Relaxed structures from a DFT study of an ordered monolayer of the sulfonic acid C18H38O3S (R-SO3H → RSO3* + H*, R = octadecyl, H* on a surface anion) on bare α-Al2O3(1-102)

They can include metastable forms, forms that only their symmetry keeps from distorting, and reference structures, such as a clean host or a free molecule. Many lattices were held, and may come from another functional. Learned potentials proposed many of the starting structures, and made any amorphous part.

A slab (12 Al, 18 C, 38 H, 21 O and 1 S atoms), relaxed in rev-vdW-DF2 with the first 10 atoms held:
90
Lattice="4.1846 -2.2544 0 2.4292 4.5089 0 0 0 54" pbc="T T F"
O 1.942 0.214 1
O 2.412 2.869 1
Al 1.066 1.7 1.405
Al 4.136 2.955 1.405
O 3.613 -1.349 1.92
O 4.373 1.151 1.92
Al 2.884 0.315 2.686
Al 6.163 1.457 2.686
O 1.775 1.754 3.135
O 3.791 3.577 3.135
O 3.475 -0.101 4.425
O 5.488 1.717 4.43
Al 5.285 -0.201 4.82
Al 4.411 3.181 4.816
O 1.232 0.345 5.536
O 2.912 2.348 5.548
Al 3.033 0.644 6.256
Al 2.169 4.016 6.258
O 2.841 -1.283 6.597
O 4.848 0.535 6.63
O 2.335 0.88 7.977
O 2.764 3.644 7.957
Al 2.144 -1.01 8.29
Al 5.438 0.097 8.371
O 3.902 -0.709 9.148
O 4.673 1.824 9.064
Al 3.166 1.017 9.796
Al 6.432 2.011 9.8
O 2.138 2.451 10.029
O 1.655 -0.17 10.208
H 1.833 -0.669 11.034
O 3.831 0.912 11.571
O 5.863 2.337 11.595
S 4.742 1.753 12.404
H 1.807 2.157 12.913
O 4.065 2.835 13.094
C 5.424 0.591 13.557
H 3.578 -0.507 13.685
H 1.953 3.416 14.172
C 4.365 -0.154 14.367
H 0.678 1.191 14.754
H 3.241 1.521 15.185
H 1.95 -0.623 15.479
C 3.726 0.594 15.539
C 2.699 -0.304 16.23
H 4.505 0.912 16.261
H 3.198 -1.237 16.559
H 1.499 1.271 17.119
H 2.631 3.62 17.218
C 1.98 0.321 17.423
C 3.359 3.887 18.011
H 2.715 0.596 18.206
H 3.845 2.934 18.297
H 3.88 -1.354 18.937
H 5.018 0.986 18.951
C 0.176 -0.058 19.215
C 5.735 1.234 19.759
H 0.897 0.192 20.018
H 2.034 2.53 20.031
H 3.204 0.559 20.697
H 4.486 2.735 20.695
C 4.972 1.777 20.966
C 3.921 0.807 21.504
H 4.407 -0.15 21.774
H 5.689 2.025 21.773
H 2.67 2.305 22.442
H 1.389 0.128 22.452
C 3.157 1.348 22.712
C 2.109 0.379 23.256
H 2.596 -0.577 23.529
H 3.876 1.598 23.518
H 5.044 -0.375 24.191
H 6.191 1.96 24.224
C 1.349 0.925 24.464
C 0.305 -0.042 25.02
H 2.072 1.182 25.265
H 3.225 3.511 25.289
H 3.252 -0.793 25.963
H 4.392 1.551 26.029
C 3.745 -1.746 26.235
C 5.138 1.799 26.81
H 4.478 -1.487 27.025
H 5.63 0.841 27.067
H 3.923 3.298 27.784
H 2.632 1.105 27.866
C 4.419 2.345 28.044
C 3.393 1.37 28.619
H 5.168 2.595 28.818
H 3.875 0.431 28.939
H 2.87 1.794 29.49

A slab (12 Al, 18 C, 38 H, 21 O and 1 S atoms), relaxed in rev-vdW-DF2 with the first 10 atoms held:
90
Lattice="4.1846 -2.2544 0 2.4292 4.5089 0 0 0 54" pbc="T T F"
O 1.942 0.214 1
O 2.412 2.869 1
Al 1.066 1.7 1.405
Al 4.136 2.955 1.405
O 3.613 -1.349 1.92
O 4.373 1.151 1.92
Al 2.884 0.315 2.686
Al 6.163 1.457 2.686
O 1.775 1.754 3.135
O 3.791 3.577 3.135
O 3.472 -0.106 4.43
O 5.491 1.722 4.426
Al 5.287 -0.2 4.816
Al 4.41 3.177 4.82
O 1.231 0.344 5.548
O 2.912 2.348 5.536
Al 3.033 0.64 6.255
Al 2.171 4.017 6.257
O 2.836 -1.292 6.629
O 4.851 0.542 6.597
O 2.395 0.931 7.953
O 2.748 3.567 7.979
Al 1.279 2.362 8.289
Al 2.144 -1.034 8.368
O 4.007 -0.731 9.069
O 4.734 1.748 9.153
Al 3.196 0.85 9.805
Al 2.401 4.331 9.814
O 1.74 -0.241 10.026
O 2.218 2.412 10.203
H 1.545 2.289 10.91
O 3.856 0.461 11.598
O 6.098 2.518 11.595
S 3.383 -0.755 12.374
O 2.036 -0.687 12.877
H 1.307 1.421 13.442
C 4.453 -0.794 13.802
H 2.398 3.861 14.011
H 4.274 0.167 14.315
C 4.102 -2.011 14.656
H 5.49 2.588 15.012
H 1.908 0.116 15.5
H 3.226 2.4 15.707
C 0.859 0.039 15.843
C 3.062 3.177 16.481
H 0.717 0.839 16.596
H 1.999 3.081 16.778
H 3.911 0.73 17.446
H 5.015 2.999 17.404
C 3.951 2.879 17.687
C 3.729 1.474 18.247
H 2.663 1.354 18.524
H 3.766 3.628 18.481
H 4.562 -1.003 19.196
H 5.673 1.265 19.178
C 4.607 1.145 19.453
C 4.379 -0.263 20.001
H 3.314 -0.383 20.278
H 4.422 1.885 20.256
H 2.14 1.778 20.928
H 1.033 -0.491 20.951
C 1.075 1.657 21.205
C 0.849 0.25 21.755
H 3.969 -2.125 22.032
H 5.076 0.143 22.009
H 2.795 0.041 22.682
H 4.119 2.279 22.712
C 1.73 -0.08 22.959
C 3.934 3.023 23.513
H 1.546 0.662 23.761
H 2.868 2.903 23.789
H 3.449 -1.692 24.443
H 4.774 0.546 24.487
C 4.812 2.698 24.72
C 4.584 1.296 25.281
H 2.198 -1.064 25.517
H 3.518 1.177 25.553
H 2.339 3.348 26.221
H 1.235 1.082 26.299
C 5.457 0.983 26.496
C 1.038 1.845 27.078
H 4.154 -0.522 27.343
H 5.273 1.742 27.282
H 2.965 1.649 28.037
H 1.828 -0.627 28.148
C 1.897 1.549 28.307
C 1.642 0.162 28.896
H 1.706 2.32 29.077
H 0.595 0.059 29.225
H 2.29 -0.039 29.763

A slab (12 Al, 18 C, 38 H, 21 O and 1 S atoms), relaxed in rev-vdW-DF2 with the first 10 atoms held:
90
Lattice="4.1846 -2.2544 0 2.4292 4.5089 0 0 0 54" pbc="T T F"
O 1.942 0.214 1
O 2.412 2.869 1
Al 1.066 1.7 1.405
Al 4.136 2.955 1.405
O 3.613 -1.349 1.92
O 4.373 1.151 1.92
Al 2.884 0.315 2.686
Al 6.163 1.457 2.686
O 1.775 1.754 3.135
O 3.791 3.577 3.135
O 3.472 -0.106 4.43
O 5.491 1.722 4.425
Al 5.288 -0.2 4.816
Al 4.411 3.178 4.82
O 1.231 0.344 5.548
O 2.912 2.349 5.536
Al 3.034 0.641 6.257
Al 2.172 4.017 6.258
O 2.836 -1.292 6.63
O 4.852 0.542 6.598
O 2.396 0.932 7.953
O 2.748 3.567 7.98
Al 1.281 2.362 8.289
Al 2.145 -1.033 8.368
O 4.009 -0.73 9.072
O 4.735 1.746 9.156
Al 3.199 0.849 9.811
Al 2.403 4.33 9.814
O 1.743 -0.241 10.023
O 2.221 2.41 10.207
H 1.55 2.284 10.915
O 3.845 0.458 11.625
O 6.102 2.519 11.585
S 3.359 -0.767 12.378
O 1.99 -0.719 12.828
H 2.056 2.294 13.257
C 4.355 -0.882 13.872
H 0.532 0.338 13.864
H 5.137 1.121 14.134
C 1.329 2.338 14.087
H 3.61 -0.767 14.675
H 3.819 3.082 15.094
H 2.456 0.933 15.272
C 2.014 1.937 15.403
C 3.088 2.9 15.902
H 2.628 3.88 16.133
H 1.245 1.819 16.194
H 3.155 -0.919 16.91
H 4.299 1.411 16.901
C 3.81 2.374 17.144
C 2.422 -1.168 17.703
H 3.068 2.14 17.934
H 1.934 -0.21 17.969
H 6.088 1.837 18.646
H 4.94 -0.497 18.672
C 5.599 2.793 18.917
C 4.216 -0.751 19.472
H 3.729 0.204 19.746
H 4.872 2.541 19.714
H 1.275 -0.004 20.404
H 2.559 2.17 20.43
C 0.788 0.952 20.68
C 1.837 1.916 21.232
H 4.25 -1.556 21.481
H 5.535 0.617 21.507
H 3.078 0.406 22.163
H 4.368 2.576 22.19
C 2.594 1.363 22.438
C 3.645 2.324 22.991
H 1.872 1.111 23.24
H 3.16 3.28 23.267
H 4.887 0.815 23.922
H 3.745 -1.523 23.97
C 4.398 1.769 24.198
C 5.442 2.732 24.762
H 2.524 -0.821 25.032
H 3.672 1.51 24.994
H 2.49 3.479 25.708
H 1.351 1.135 25.773
C 6.182 2.178 25.98
C 0.604 0.888 26.554
H 4.297 -0.408 26.81
H 5.447 1.921 26.767
H 1.821 -0.609 27.532
H 3.112 1.585 27.599
C 1.325 0.346 27.789
C 2.352 1.325 28.355
H 0.578 0.1 28.566
H 1.871 2.265 28.67
H 2.878 0.906 29.228

A slab (36 Al, 36 C, 76 H, 60 O and 2 S atoms), relaxed in rev-vdW-DF2 with the first 30 atoms held:
210
Lattice="12.5537 -6.7633 0 2.4292 4.5089 0 0 0 54" pbc="T T F"
O 10.311 -4.295 1
O 6.126 -2.041 1
O 10.781 -1.64 1
O 1.942 0.214 1
O 6.597 0.615 1
O 2.412 2.869 1
Al 9.435 -2.809 1.405
Al 12.505 -1.554 1.405
Al 5.251 -0.554 1.405
Al 8.32 0.701 1.405
Al 1.066 1.7 1.405
Al 4.136 2.955 1.405
O 11.982 -5.858 1.92
O 7.798 -3.603 1.92
O 12.742 -3.358 1.92
O 3.613 -1.349 1.92
O 8.558 -1.104 1.92
O 4.373 1.151 1.92
Al 11.253 -4.194 2.686
Al 14.532 -3.052 2.686
Al 7.069 -1.94 2.686
Al 10.348 -0.797 2.686
Al 2.884 0.315 2.686
Al 6.163 1.457 2.686
O 10.144 -2.755 3.135
O 12.16 -0.932 3.135
O 5.96 -0.501 3.135
O 7.975 1.322 3.135
O 1.775 1.754 3.135
O 3.791 3.577 3.135
O 11.838 -4.61 4.424
O 13.853 -2.789 4.423
O 7.66 -2.356 4.429
O 9.671 -0.541 4.433
O 3.481 -0.106 4.43
O 5.492 1.72 4.434
Al 13.646 -4.708 4.819
Al 9.472 -2.46 4.821
Al 12.777 -1.328 4.817
Al 5.293 -0.205 4.821
Al 8.604 0.924 4.816
Al 4.402 3.182 4.819
O 9.595 -4.165 5.539
O 11.275 -2.163 5.548
O 5.425 -1.908 5.545
O 7.103 0.094 5.548
O 1.227 0.343 5.521
O 2.908 2.347 5.527
Al 14.715 -2.744 6.24
Al 3.035 0.642 6.232
Al 6.346 1.771 6.239
Al 11.393 -3.868 6.267
Al 7.228 -1.608 6.261
Al 10.545 -0.509 6.267
O 11.199 -5.794 6.598
O 13.205 -3.959 6.619
O 7.042 -3.541 6.602
O 9.032 -1.719 6.648
O 2.832 -1.284 6.623
O 4.862 0.533 6.629
O 2.344 0.938 7.9
O 6.993 1.368 7.928
O 2.735 3.635 7.931
O 10.702 -3.632 7.984
O 6.542 -1.378 8.003
O 11.124 -0.883 7.971
Al 10.525 -5.533 8.312
Al 6.393 -3.282 8.291
Al 2.082 -0.988 8.341
Al 13.805 -4.345 8.369
Al 9.64 -2.171 8.395
Al 5.46 0.079 8.357
O 12.297 -5.203 9.112
O 13.075 -2.689 9.142
O 3.957 -0.712 9.108
O 8.862 -0.432 9.115
O 4.691 1.797 9.085
O 8.086 -2.967 9.192
Al 3.079 0.982 9.618
Al 6.496 2.018 9.603
Al 11.557 -3.536 9.842
Al 10.619 -0.266 9.845
Al 7.352 -1.23 9.877
Al 2.393 4.296 9.863
O 10.526 -2.094 10.07
O 1.76 -0.2 10.067
O 6.349 0.262 10.063
O 2.205 2.458 10.071
O 10.02 -4.754 10.17
O 5.798 -2.34 10.258
H 10.231 -5.449 10.831
H 5.821 -2.781 11.156
O 11.925 -6.366 11.567
O 12.121 -3.904 11.63
O 10.083 0.12 11.636
O 8.083 -1.33 11.679
H 1.909 1.644 11.986
S 12.211 -5.164 12.436
S 8.83 -0.236 12.374
O 8.016 0.954 12.617
C 1.358 1.492 12.93
H 1.386 -0.666 13.029
H 3.751 0.027 12.965
H 11.076 -1.826 13.128
O 11.331 -5.174 13.576
H 1.517 2.38 13.564
C 1.697 0.193 13.65
C 3.203 0.109 13.926
H 9.941 -2.893 13.961
C 10.417 -1.899 14.01
C 9.362 -0.797 13.971
H 5.62 -1.345 14.188
H 9.76 0.142 14.396
H 3.545 1.051 14.397
H 5.669 2.495 14.372
H 12.833 -2.945 14.459
H 8.436 -1.042 14.514
H 1.138 0.138 14.603
C 3.575 -1.064 14.834
C 5.073 -1.147 15.129
H 11.796 -0.777 15.226
C 11.27 -1.748 15.28
C 12.297 -2.867 15.42
H 7.453 -2.56 15.517
H 5.425 -0.163 15.499
H 11.775 -3.83 15.563
H 2.209 2.738 15.641
H 3.019 -0.964 15.788
H 7.487 1.304 15.806
C 5.421 -2.22 16.162
H 10.62 -1.712 16.175
H 13.908 -1.752 16.339
C 13.326 -2.675 16.531
C 6.918 -2.302 16.454
C 1.72 2.89 16.624
H 7.287 -1.298 16.746
H 9.326 -3.598 16.815
H 4.156 1.569 16.807
H 1.125 1.973 16.81
H 4.878 -2.01 17.104
H 9.378 0.192 17.254
C 7.31 -3.307 17.536
H 12.818 -2.533 17.505
H 3.434 3.898 17.48
C 2.803 3.011 17.694
C 8.819 -3.349 17.768
C 3.689 1.769 17.791
H 11.266 -4.587 18.05
H 9.171 -2.334 18.043
H 6.126 0.4 18.038
H 3.054 0.886 18.012
H 6.796 -3.048 18.481
H 11.351 -0.847 18.573
H 5.429 2.752 18.619
H 2.331 3.201 18.677
C 9.27 -4.338 18.84
C 4.777 1.887 18.857
C 10.788 -4.352 19.021
C 5.638 0.632 19.005
H 4.985 -0.234 19.235
H 0.696 1.142 19.239
H 11.133 -3.334 19.291
H 8.062 -0.736 19.354
H 8.785 -4.088 19.804
H 13.342 -1.85 19.818
H 4.307 2.12 19.832
H 7.36 1.626 19.852
C 11.275 -5.344 20.075
C 6.698 0.771 20.096
C 12.796 -5.374 20.218
C 7.549 -0.481 20.302
H 2.693 0.058 20.428
H 13.161 -4.359 20.476
H 6.891 -1.341 20.537
H 9.972 -1.786 20.628
H 6.202 1.036 21.049
H 2.779 3.893 21.02
H 10.818 -5.095 21.053
H 9.22 0.564 21.191
C 0.73 0.395 21.271
C 8.589 -0.321 21.412
C 2.251 0.34 21.404
C 9.486 -1.545 21.593
H 4.665 -1.011 21.597
H 2.637 1.354 21.632
H 11.939 -2.813 21.854
H 8.862 -2.423 21.851
H 12.839 -6.11 22.251
H 4.754 2.865 22.265
H 11.177 -0.469 22.403
H 8.076 -0.095 22.366
C 2.732 -0.635 22.479
C 4.255 -0.72 22.582
C 10.563 -1.354 22.662
C 11.479 -2.567 22.83
H 4.659 0.288 22.797
H 13.969 -3.842 23.064
H 10.871 -3.449 23.114
H 2.31 -0.339 23.459
H 6.776 1.793 23.456
C 4.737 -1.703 23.647
H 13.189 -1.48 23.574
H 10.082 -1.118 23.632
H 5.837 -1.77 23.671
C 12.584 -2.359 23.866
C 13.495 -3.577 24.023
H 12.924 -4.457 24.367
H 4.396 -1.4 24.651
H 14.299 -3.394 24.753
H 12.128 -2.105 24.841

A slab (36 Al, 36 C, 76 H, 60 O and 2 S atoms), relaxed in rev-vdW-DF2 with the first 30 atoms held:
210
Lattice="-5.94 9.0178 0 -6.6137 -2.2544 0 0 0 54" pbc="T T F"
O -4.201 0.615 1
O -2.243 2.468 1
O -8.386 2.869 1
O -6.427 4.723 1
O -10.612 6.977 1
O -5.957 7.378 1
Al -5.548 -0.554 1.405
Al -2.478 0.701 1.405
Al -6.662 2.955 1.405
Al -3.119 3.955 1.405
Al -10.847 5.209 1.405
Al -7.303 6.209 1.405
O -7.185 -1.349 1.92
O -6.425 1.151 1.92
O -4.756 3.16 1.92
O -8.941 5.415 1.92
O -3.996 5.66 1.92
O -8.181 7.914 1.92
Al -7.914 0.315 2.686
Al -4.635 1.457 2.686
Al -8.82 3.712 2.686
Al -5.485 4.824 2.686
Al -9.669 7.078 2.686
Al -6.391 8.221 2.686
O -4.839 -0.501 3.135
O -2.823 1.323 3.135
O -9.023 1.754 3.135
O -7.008 3.577 3.135
O -11.192 5.831 3.135
O -6.594 6.263 3.135
O -7.328 -0.105 4.424
O -5.31 1.724 4.426
O -9.493 3.979 4.428
O -4.898 4.403 4.432
O -9.076 6.659 4.434
O -7.064 8.481 4.429
Al -5.514 -0.21 4.81
Al -2.201 0.918 4.817
Al -6.391 3.186 4.823
Al -3.084 4.322 4.816
Al -10.574 5.432 4.823
Al -7.26 6.561 4.826
O -3.704 0.094 5.534
O -7.888 2.355 5.537
O -2.955 2.604 5.54
O -7.137 4.851 5.546
O -5.454 6.852 5.536
O -11.322 7.107 5.541
Al -7.783 0.649 6.238
Al -4.449 1.77 6.225
Al -9.503 7.396 6.248
Al -8.622 4.026 6.273
Al -5.336 5.148 6.266
Al -6.201 8.518 6.261
O -5.964 0.549 6.579
O -1.346 0.971 6.619
O -5.526 3.217 6.642
O -3.514 5.053 6.607
O -9.716 5.481 6.639
O -7.693 7.302 6.634
O -4.251 -1.298 7.932
O -3.856 1.294 7.945
O -8.408 0.927 7.95
O -8.039 3.587 7.989
O -5.981 5.42 7.955
O -5.602 8.124 7.952
Al -5.406 0.096 8.241
Al -9.521 2.395 8.314
Al -2.001 1.225 8.356
Al -6.227 3.543 8.397
Al -10.437 5.699 8.38
Al -7.023 6.879 8.391
O -6.809 -0.733 9.093
O -1.905 -0.466 9.146
O -6.037 1.752 9.146
O -4.378 3.796 9.125
O -10.24 4.013 9.131
O -8.568 6.064 9.115
Al -4.192 2.047 9.606
Al -9.397 7.666 9.621
Al -7.604 0.858 9.799
Al -8.411 4.361 9.866
Al -5.225 5.46 9.905
Al -5.981 8.776 9.886
O -2.486 2.056 10.05
O -8.583 2.397 10.145
O -6.637 4.274 10.1
O -10.796 6.591 10.077
O -6.167 6.969 10.123
O -4.317 0.194 10.251
H -9.291 2.174 10.792
H -4.81 0.006 11.083
O -0.625 0.424 11.626
O -6.95 0.634 11.555
O -9.102 4.657 11.629
O -4.259 5.181 11.561
H -11.628 5.505 12.333
S -6.791 -0.616 12.374
S -10.043 3.832 12.456
H -2.947 2.653 12.661
O -5.419 -0.71 12.849
H -3.122 0.946 13.132
C -11.209 4.944 13.18
H -6.126 5.672 13.307
C -2.755 1.93 13.471
O -9.377 3.055 13.471
H -7.188 7.898 13.572
C -1.259 1.866 13.763
H -5.263 3.148 13.781
H -10.624 5.638 13.807
C -5.665 6.432 13.962
H -7.514 0.571 14.175
H -5.393 1.474 14.346
H -1.004 1.064 14.472
C -6.743 7.398 14.451
C -4.995 2.47 14.615
H -3.438 -0.839 14.719
C -3.476 2.383 14.746
H -8.302 5.917 14.69
H -5.203 5.902 14.813
H -3.085 3.376 15.028
H -7.506 3.617 15.02
H -6.264 8.189 15.064
C -7.855 6.747 15.27
H -3.227 1.693 15.575
H -7.546 1.972 15.639
C -8.933 7.765 15.644
H -5.601 -0.377 15.888
C -7.17 2.988 15.863
C -5.646 2.96 15.912
H -10.519 6.343 16.042
H -5.267 3.974 16.144
H -2.512 -0.4 16.167
H -9.683 4.101 16.249
H -7.43 6.294 16.185
C -10.048 7.218 16.532
C -5.18 -0.755 16.84
H -5.316 2.315 16.751
H -9.708 2.448 16.863
H -7.837 0.095 17.053
C -9.353 3.469 17.096
C -7.826 3.468 17.158
H -4.706 0.12 17.328
H -0.144 0.077 17.263
H -7.468 4.486 17.398
H -9.617 6.84 17.479
H -5.263 6.84 17.482
C -6.304 -1.28 17.731
C -7.399 -0.252 18.01
H -7.497 2.825 17.999
H -5.288 5.186 18.113
H -3.461 2.793 18.223
C -4.928 6.209 18.33
C -10.015 3.95 18.386
H -6.948 0.646 18.477
H -2.329 0.553 18.453
H -9.655 4.968 18.627
H -5.876 -1.627 18.691
H -7.46 7.32 18.746
C -1.895 1.465 18.911
C -3.012 2.47 19.183
H -9.688 3.307 19.227
H -5.691 3.224 19.415
H -7.459 5.673 19.395
H -4.528 0.997 19.648
H -2.579 3.383 19.637
C -7.102 6.701 19.594
C -5.575 6.708 19.622
H -5.217 7.732 19.84
H -1.455 1.139 19.874
H -3.7 -1.251 20.049
C -4.105 1.918 20.097
C -5.236 2.908 20.373
H -5.231 6.079 20.465
H -7.875 3.702 20.646
H -9.586 6.125 20.706
H -6.753 1.432 20.824
H -4.814 3.827 20.826
C -9.254 7.164 20.895
C -7.727 7.209 20.893
H -3.652 1.605 21.058
H -7.389 8.245 21.082
C -6.321 2.342 21.289
H -5.882 -0.918 21.352
C -7.442 3.334 21.597
H -7.344 6.605 21.74
H -10.066 4.157 21.837
H -9 1.872 21.95
H -7.015 4.223 22.1
H -11.697 6.495 22.088
C -5.463 -1.463 22.222
H -5.858 2.005 22.237
C -9.879 7.663 22.198
H -3.643 -0.302 22.368
C -8.557 2.749 22.465
H -1.442 1.756 22.646
C -9.662 3.755 22.784
H -9.459 7.088 23.047
H -4.644 4.555 23.098
H -9.223 4.619 23.318
H -1.328 0.171 23.446
H -8.126 2.359 23.408
C -6.095 -0.922 23.505
C -1.006 1.223 23.509
H -5.795 0.133 23.638
C -4.186 5.415 23.614
H -4.981 6.155 23.803
H -5.68 -1.469 24.372
H -1.445 1.655 24.422
H -3.82 5.057 24.591

A slab (36 Al, 36 C, 76 H, 60 O and 2 S atoms), relaxed in rev-vdW-DF2 with the first 30 atoms held:
210
Lattice="12.5537 -6.7633 0 2.4292 4.5089 0 0 0 54" pbc="T T F"
O 10.311 -4.295 1
O 6.126 -2.041 1
O 10.781 -1.64 1
O 1.942 0.214 1
O 6.597 0.615 1
O 2.412 2.869 1
Al 9.435 -2.809 1.405
Al 12.505 -1.554 1.405
Al 5.251 -0.554 1.405
Al 8.32 0.701 1.405
Al 1.066 1.7 1.405
Al 4.136 2.955 1.405
O 11.982 -5.858 1.92
O 7.798 -3.603 1.92
O 12.742 -3.358 1.92
O 3.613 -1.349 1.92
O 8.558 -1.104 1.92
O 4.373 1.151 1.92
Al 11.253 -4.194 2.686
Al 14.532 -3.052 2.686
Al 7.069 -1.94 2.686
Al 10.348 -0.797 2.686
Al 2.884 0.315 2.686
Al 6.163 1.457 2.686
O 10.144 -2.755 3.135
O 12.16 -0.932 3.135
O 5.96 -0.501 3.135
O 7.975 1.322 3.135
O 1.775 1.754 3.135
O 3.791 3.577 3.135
O 11.835 -4.614 4.427
O 13.852 -2.79 4.424
O 7.661 -2.354 4.429
O 9.672 -0.537 4.43
O 3.481 -0.109 4.431
O 5.494 1.721 4.433
Al 13.647 -4.711 4.823
Al 9.478 -2.46 4.816
Al 12.779 -1.331 4.823
Al 5.29 -0.2 4.818
Al 8.606 0.925 4.813
Al 4.395 3.181 4.821
O 9.592 -4.162 5.542
O 11.271 -2.162 5.545
O 5.43 -1.906 5.546
O 7.108 0.1 5.544
O 1.224 0.336 5.524
O 2.909 2.34 5.524
Al 7.223 -1.6 6.247
Al 3.035 0.638 6.232
Al 6.35 1.773 6.236
Al 11.398 -3.879 6.275
Al 14.704 -2.741 6.251
Al 10.554 -0.506 6.261
O 11.18 -5.797 6.622
O 13.21 -3.974 6.61
O 7.056 -3.535 6.614
O 9.026 -1.701 6.628
O 2.837 -1.288 6.625
O 4.868 0.532 6.626
O 2.353 0.919 7.901
O 7.009 1.374 7.928
O 2.73 3.608 7.927
O 10.722 -3.594 7.956
O 6.562 -1.354 8.001
O 11.101 -0.918 7.997
Al 6.406 -3.264 8.301
Al 9.654 -2.156 8.318
Al 2.067 -0.997 8.339
Al 10.518 -5.546 8.397
Al 13.812 -4.361 8.365
Al 5.46 0.096 8.354
O 12.332 -5.264 9.093
O 3.978 -0.712 9.119
O 8.929 -0.41 9.143
O 4.704 1.785 9.078
O 8.13 -2.901 9.183
O 13.047 -2.749 9.154
Al 3.077 0.96 9.625
Al 6.505 2.031 9.599
Al 7.377 -1.191 9.841
Al 10.755 -0.176 9.822
Al 11.578 -3.693 9.866
Al 2.38 4.264 9.899
O 10.063 -4.726 10.07
O 1.765 -0.234 10.06
O 6.379 0.279 10.075
O 2.212 2.429 10.078
O 5.835 -2.333 10.23
O 10.542 -2.117 10.161
H 9.882 -2.322 10.858
H 5.859 -2.782 11.121
O 11.988 -6.446 11.607
O 12.118 -3.96 11.649
O 10.145 0.153 11.624
O 8.2 -1.351 11.653
H 1.891 1.626 12.048
S 8.898 -0.215 12.364
S 12.185 -5.228 12.451
O 8.04 0.94 12.589
H 3.731 0.038 13.003
C 1.327 1.474 12.984
H 11.198 -1.749 13.141
H 1.374 -0.683 13.1
O 11.282 -5.23 13.576
H 1.469 2.367 13.613
C 1.686 0.183 13.711
H 10.033 -2.865 13.887
C 10.498 -1.868 13.986
C 9.439 -0.771 13.959
C 3.194 0.108 13.97
H 5.626 -1.335 14.189
H 9.837 0.169 14.382
H 3.537 1.048 14.444
H 5.679 2.491 14.399
H 12.852 -2.973 14.468
H 8.517 -1.021 14.507
H 1.137 0.129 14.67
C 3.586 -1.07 14.863
C 5.089 -1.148 15.139
C 11.306 -1.76 15.289
H 11.845 -0.795 15.274
C 12.316 -2.894 15.428
H 7.487 -2.552 15.504
H 5.441 -0.165 15.511
H 11.782 -3.851 15.566
H 2.218 2.696 15.651
H 3.044 -0.983 15.826
H 7.522 1.298 15.8
C 5.454 -2.226 16.16
H 10.628 -1.739 16.163
H 13.931 -1.79 16.345
C 6.952 -2.304 16.444
C 13.344 -2.709 16.54
C 1.734 2.853 16.635
H 7.319 -1.301 16.744
H 9.363 -3.61 16.799
H 4.174 1.54 16.808
H 1.137 1.938 16.828
H 4.916 -2.027 17.107
H 9.413 0.185 17.232
C 7.346 -3.316 17.519
H 12.838 -2.561 17.514
H 3.449 3.867 17.48
C 2.821 2.979 17.699
C 8.856 -3.363 17.752
C 3.711 1.739 17.794
H 11.296 -4.614 18.027
H 9.209 -2.349 18.031
H 6.153 0.38 18.028
H 3.079 0.855 18.018
H 6.832 -3.062 18.466
H 11.379 -0.863 18.553
H 5.45 2.728 18.614
H 2.354 3.17 18.685
C 9.304 -4.356 18.822
C 4.803 1.86 18.854
C 10.822 -4.378 18.999
C 5.669 0.609 18.998
H 5.021 -0.26 19.23
H 0.727 1.106 19.213
H 11.172 -3.361 19.269
H 8.102 -0.749 19.333
H 8.821 -4.106 19.786
H 13.37 -1.877 19.795
H 7.393 1.609 19.836
H 4.337 2.091 19.832
C 11.307 -5.372 20.052
C 6.735 0.751 20.083
C 12.829 -5.407 20.192
C 7.593 -0.498 20.284
H 13.197 -4.393 20.447
H 2.723 0.023 20.405
H 6.938 -1.361 20.519
H 10.02 -1.799 20.602
H 10.854 -5.122 21.031
H 6.244 1.013 21.039
H 2.809 3.861 20.999
C 0.761 0.364 21.247
H 9.265 0.549 21.169
C 8.636 -0.337 21.39
C 2.282 0.307 21.38
C 9.535 -1.56 21.568
H 4.696 -1.041 21.574
H 2.669 1.321 21.606
H 11.986 -2.83 21.822
H 8.911 -2.439 21.825
H 12.871 -6.139 22.226
H 4.785 2.833 22.244
H 8.125 -0.113 22.346
H 11.226 -0.486 22.379
C 2.763 -0.666 22.456
C 10.613 -1.372 22.637
C 4.286 -0.749 22.559
C 11.528 -2.586 22.8
H 4.688 0.259 22.773
H 14.015 -3.864 23.023
H 10.92 -3.469 23.083
H 2.341 -0.368 23.436
H 6.806 1.765 23.436
H 13.24 -1.502 23.544
C 4.768 -1.731 23.626
H 10.133 -1.138 23.607
H 5.868 -1.797 23.651
C 12.636 -2.382 23.834
C 13.545 -3.601 23.985
H 12.976 -4.481 24.329
H 4.425 -1.427 24.629
H 1.8 3.343 24.711
H 12.182 -2.132 24.811
